{"compound": "OH-terminated α-cristobalite SiO₂(101) bearing 4.9 single Si–OH groups per square nanometer", "system": "Si atom (in C3H9O3Si; bonded to 3 O, and to O of the surface) of the adsorbed product of the step O-H* + SiPh(OMe)3 → O-Si(OMe)3* + C6H6, surface coverage 0.61 nm⁻²", "method": "HSE06 ΔSCF on r²SCAN+rVV10 geometries", "remark": "not checked against measurements; the product may have lower forms", "core-level Si 2p3/2 binding-energy shift (relative to Si bonded to 3 O and C in gaseous SiPh(OMe)3) [eV]": 1.35}
{"compound": "hydroxylated m-HfO₂(1̄11) with terminal and bridging OH coverages of 2.3 and 2.3 nm⁻²", "system": "Si atom (bonded to N and 3 C) of intact adsorbed trimethyl(pyrrolidino)silane, surface coverage 0.76 nm⁻²", "method": "PBEsol ΔSCF on r²SCAN+rVV10 geometries", "remark": "not checked against measurements", "core-level Si 2p3/2 binding-energy shift (relative to Si bonded to N and 3 C in gaseous SiMe3(NC4H8)) [eV]": 0.17}
{"compound": "amorphous InGaZnO₄ surface at a coverage of 6.9 OH per nm²", "system": "Si atom (bonded to H and 3 N, and to O of the surface) of intact adsorbed SiH(NMe2)3, surface coverage 0.86 nm⁻²", "method": "PBEsol ΔSCF on r²SCAN+rVV10 geometries", "remark": "not checked against measurements; one small patch, and a learned potential made the glass; the surface is metastable, as it has a lower form; at best metastable, as a reacted form is lower", "core-level Si 2p3/2 binding-energy shift (relative to Si bonded to H and 3 N in gaseous SiH(NMe2)3) [eV]": -0.21}
{"compound": "Si₃N₄ (amorphous, 4.3 NH₂ + 4.3 NH per nm²)", "system": "Si atom (bonded to 4 Cl, and to N of the surface) of intact adsorbed SiCl4, surface coverage 0.86 nm⁻²", "method": "r²SCAN ΔSCF on r²SCAN+rVV10 geometries", "remark": "not checked against measurements; one small patch, and a learned potential made the glass; the surface is metastable, as it has a lower form; a bond of the surface opens", "EB(Si 2p3/2) − EB(Si 2p3/2 of Si bonded to 4 Cl in gas-phase SiCl₄) [eV]": -3.41, "Si 2p3/2 CLS in the initial-state approximation, relative to Si bonded to 4 Cl in an isolated SiCl₄ molecule [eV]": -2.15, "final-state relaxation contribution to the Si 2p3/2 chemical shift from silicon bonded to 4 chlorine atoms in the free SiCl₄ molecule [eV]": -1.26}
{"compound": "bare alpha-Al₂O₃ (0001)", "system": "Si atom (in C2H7OSi; bonded to O and 2 C, and to O of the surface) of reacted SiMe3(OH) (split into C2H7OSi (on Al and O) and CH3 (on Al)), surface coverage 0.73 nm⁻²", "method": "HSE06 ΔSCF on r²SCAN+rVV10 geometries", "remark": "not checked against measurements; other products may be lower", "core-level Si 2p3/2 binding-energy shift (relative to Si bonded to O and 3 C in gaseous SiMe3(OH)) [eV]": 0.90}
{"compound": "zinc-blende ZnS(110), with one H2S for each top Zn, a third of them split into SH and H", "system": "Si atom (in C3H9Si; bonded to 3 C, and to S of the surface) of the adsorbed product of the step S-H* + SiMe3(NMe2) → S-SiMe3* + HNMe2, coverage 0.82 per nm²", "method": "HSE06 ΔSCF on r²SCAN+rVV10 geometries", "remark": "not checked against measurements; the surface is metastable, as it has a lower form; the product may have lower forms", "Si 2p3/2 BE shift relative to gas-phase TMSDMA (Si bonded to N and 3 C) [eV]": 0.06}
{"compound": "GaN(0001) with 75% OH and 25% H₂O on the top-layer Ga sites", "system": "Si atom (in C3H9Si; bonded to 3 C, and to O of the surface) of the adsorbed product of the step O-H* + SiMe3(NMe2) → O-SiMe3* + HNMe2, surface coverage 0.95 nm⁻²", "method": "PBEsol ΔSCF on r²SCAN+rVV10 geometries", "remark": "not checked against measurements; the slab has an unscreened polarization field; the surface is metastable, as it has a lower form; the product may have lower forms", "Si 2p3/2 BE shift relative to gas-phase TMSDMA (Si bonded to N and 3 C) [eV]": -0.63}
{"compound": "bare Ir(111)", "system": "Si atom (in C2H6Si; bonded to 2 C, and to 2 Ir of the surface) of the adsorbed product of the step SiMe3* → SiMe2* + Me* (earlier: SiMe3(NMe2) dissociates at its bond to NMe2), coverage 0.98 per nm²", "method": "r²SCAN ΔSCF on r²SCAN+rVV10 geometries", "remark": "not checked against measurements; the product may have lower forms", "core-level Si 2p3/2 binding-energy shift (relative to Si bonded to N and 3 C in gaseous SiMe3(NMe2), after adding the adsorbate-free surface's work function) [eV]": -1.13, "initial-state part of the Si 2p3/2 shift (relative to Si bonded to N and 3 C in gaseous SiMe3(NMe2), after adding the adsorbate-free surface's work function) [eV]": 1.91, "final-state (screening) part of the Si 2p3/2 shift (relative to Si bonded to N and 3 C in gaseous SiMe3(NMe2), after adding the adsorbate-free surface's work function) [eV]": -3.04}